Computed values

GGA-PBE gives BeO$_{2}$Zn (Pmn2$_{1}$) (-1% (001) biaxial strain) a longest distance from Be to its first shell of neighbours of 1.741 Å and a strain normal to the (001) plane of 0.822 %.
GGA-PBE gives Be$_{10}$CdO$_{12}$Zn (P1) (+2% (010) biaxial strain) a longest distance from Be to its first shell of neighbours of 1.915 Å and a strain normal to the (010) plane of -1.450 %.
r2SCAN+D3(BJ) gives ordered BeI$_{1.25}$Br$_{0.75}$ (P1) (under 0.5 GPa) a longest distance from Be to its first shell of neighbours of 2.416 Å and a change in volume of -4.761 %.